{"compound": "FeBO₃ (101̄4) (R3̄c) covered by Li (100) (Im3̄m)", "method": "r²SCAN+rVV10", "shortest interatomic distance across the interface [Å]": 1.72, "interfacial dipole energy [eV]": -2.69}